Calculations on the (11-20) surface of Co<sub>2</sub>AgAl<sub>4</sub> (space group #160) (film 4.2 angstroms in thickness) with PBEsol yield a density of states within about 0.2 eV of the Fermi level of 0.837 states/eV per atom, a spin polarisation near the Fermi level of -33.55 % and a largest spin moment on one atom of 1.591 μB. Calculations on NbVB (space group #139) with PET-OMat-S (machine-learned potential) yield a volume of 12.2 Å³ per atom. With HSE12, we obtain for the Ti<sub>Nb</sub> defect in NbV<sub>2</sub> (space group #227) (on 1 of 8 sublattice sites) a density of states within about 0.4 eV of the Fermi level of 1.055 states/eV per atom. With GAM, we obtain for the (110) surface of InGaAlP<sub>3</sub> (space group #36) (film 11.6 angstroms in thickness) an ionization potential of 5.51 eV. With MS0, we obtain for the Y<sub>Au</sub><sup>0</sup> defect (8-fold site) in Y<sub>5</sub>RhAu<sub>4</sub> (space group #123) (supercell of 40 atoms) a density of states within about 0.4 eV of the Fermi level of 0.656 states/eV per atom. Calculations on InCrBF<sub>6</sub> (space group #1) with PBEsol+U yield a largest spin moment on one atom of 3.752 μB. With PBEsol, we obtain for the Al<sub>Pt</sub> defect (site 4 of 4) in Fe<sub>3</sub>Pt<sub>5</sub> (space group #10) (on 1 of 20 sublattice sites) a lattice constant a of 5.400 Å, a lattice constant b of 3.782 Å, a lattice constant c of 5.414 Å, a mean distance from the doped site to its 12 nearest neighbours of 2.680 Å and a change in volume per atom of -0.410 %. With r²SCAN+D4, we obtain for InBi<sub>2</sub>Te<sub>4</sub> (space group #166) an energy of formation of -0.28 eV per atom.